| formula | symmetry | functional | lattice constant a [Å] | cell length b [Å] | unit cell dimension c [Å] |
|---|---|---|---|---|---|
| LaCr4Si2 | Pnnm, No. 58 | DFT (PBE) | 6.873 | 15.71 | 4.066 |